Simulation summary

hexagonal IrCo$_{6}$Pt (P$\bar{6}$m2), neutral nitrogen at an interstitial site, 24-atom supercell; BEEF-vdW; electronic density of states near the Fermi level (within about 0.4 eV) 1.046 states/eV per atom; DOS spin polarization near E$_{F}$ -39.58 %; highest spin magnetic moment among all atomic sites 1.764 Bohr magnetons
tetragonal LaMn$_{2}$BSi$_{2}$ (P4/mmm), carbon substitutional on boron, 1-in-4 replacement; r²SCAN (remark: doubtful: the cells may be in different spin or electronic states, so their differences needn't come from the stated change); electronic density of states near the Fermi level (within about 0.4 eV) 0.474 states/eV per atom; DOS spin polarization near E$_{F}$ 12.06 %; M$_{tot}$ per cell 7.85 Bohr magnetons; highest spin magnetic moment among all atomic sites 1.238 Bohr magnetons
rhombohedral Al$_{4}$Zr$_{2}$C$_{5}$ (R$\bar{3}$m), mercury substitutional on aluminum (site 1 of 2), dopant: Hg, 25%; PBEsol; electronic density of states near the Fermi level (within about 0.4 eV) 0.205 states/eV per atom
rhombohedral Y$_{3}$Cu$_{2}$Ga$_{7}$ (R$\bar{3}$m), neutral gallium vacancy (6-fold site), 48-atom supercell; PBEsol; electronic density of states near the Fermi level (within about 0.4 eV) 0.401 states/eV per atom
La8As3P3N (R-3m), neutral La vacancy (5-fold site), 30-atom cell; PBEsol; electronic density of states near the Fermi level (within about 0.4 eV) 0.441 states/eV per atom
hexagonal Co$_{5}$Ni (P$\bar{6}$2m); r²SCAN; electronic density of states near the Fermi level (within about 0.4 eV) 0.776 states/eV per atom; DOS spin polarization near E$_{F}$ -65.29 %; highest spin magnetic moment among all atomic sites 1.770 Bohr magnetons
tetragonal MnPd$_{14}$Cu (P4/mmm), neutral palladium vacancy (site 3 of 5), 32-atom supercell; LDA; electronic density of states near the Fermi level (within about 0.4 eV) 1.437 states/eV per atom; DOS spin polarization near E$_{F}$ 7.06 %; M$_{tot}$ per cell 9.768 Bohr magnetons; highest spin magnetic moment among all atomic sites 3.787 Bohr magnetons
La2Pd3AgGe4 (P-4m2); r²SCAN; electronic density of states near the Fermi level (within about 0.4 eV) 0.457 states/eV per atom
rhombohedral TiCoSi$_{4}$ (R$\bar{3}$m), germanium substitutional on silicon (6-fold site), 1-in-16 replacement; optPBE-vdW; electronic density of states near the Fermi level (within about 0.4 eV) 0.350 states/eV per atom
orthorhombic MnAl$_{6}$, nickel substitutional on aluminum (site 1 of 3), 1-in-24 replacement; HSE12s; electronic density of states near the Fermi level (within about 0.4 eV) 0.250 states/eV per atom
tetragonal CrCuAl$_{2}$ (P4/mmm); WC; electronic density of states near the Fermi level (within about 0.4 eV) 0.565 states/eV per atom; DOS spin polarization near E$_{F}$ 2.81 %; highest spin magnetic moment among all atomic sites 1.744 Bohr magnetons
orthorhombic Ni$_{2}$Si (Pmmn), neutral nickel vacancy (12-fold site), 36-atom supercell; AM05; electronic density of states near the Fermi level (within about 0.4 eV) 0.456 states/eV per atom